wurtzite GaN in P63mc, hexagonal, N vacancy defect, charge 0, spin 1/2, about Cs symmetry, nucleus: Ga with 3 N at 1.95 to 1.96 Å, with the most spin by r2SCAN on HSE06 geometries (remark: the isotropic part lacks core polarization; in a test radical the isotropic part was over 25% off the all-electron value) → isotropic ⁶⁹Ga hyperfine coupling a 776 MHz, axial ⁶⁹Ga hyperfine coupling b (A∥ = a + 2b) 32.5 MHz
β-Ga2O3 in C2/m, monoclinic, As substituting for O, charge +2, spin 1/2, on the O site with 3 Ga at a mean 1.91 Å, about C1 symmetry, nucleus: Ga with 3 O at 1.80 to 1.84 Å and 1 As at 2.31 Å, 2.31 Å from the atom with the most spin by PBEsol on HSE06 geometries (remark: this charge is never the stable one; the isotropic part lacks core polarization) → isotropic ⁶⁹Ga hyperfine coupling a -40.9 MHz, axial ⁶⁹Ga hyperfine coupling b (A∥ = a + 2b) 1.53 MHz